Crystal, Space group, Case, Theory, Result
Ga6Al2Te3Se3S2, Pm, at 6 GPa, r2SCAN+D3(BJ), longest distance from Se to its first shell of neighbours 2.474 Å; change in volume -12.54 %
Cd4S2SeTe, Pmm2, at 4.5 GPa, rev-vdW-DF2, longest distance from Se to its first shell of neighbours 2.753 Å; change in volume -9.822 %
orthorhombic SnSe, Pnma, -, rev-vdW-DF2, longest distance from Se to its first shell of neighbours 2.826 Å
HFeSe2, Pnnm, "(100) biaxial strain, ε = +3%", DFT-LDA, longest distance from Se to its first shell of neighbours 1.702 Å; strain normal to the (100) plane -2.823 %
Rb2GeSe3, C2/m, -0.8% strain applied along the [001] axis, DFT (PBEsol), longest distance from Se to its first shell of neighbours 2.441 Å; mean transverse strain 0.163 %
marcasite-type FeSe2, Pnnm, "(010) biaxial strain, ε = +2%", DFT (PBE), longest distance from Se to its first shell of neighbours 2.636 Å; strain normal to the (010) plane -0.572 %
monoclinic InSe, C2/m, at 1.5 GPa, PBE+D3(BJ), longest distance from Se to its first shell of neighbours 2.740 Å; change in volume -4.929 %
Sn2S3Se, Cm, at 6 GPa, r2SCAN+D3(BJ), longest distance from Se to its first shell of neighbours 2.653 Å; change in volume -12.03 %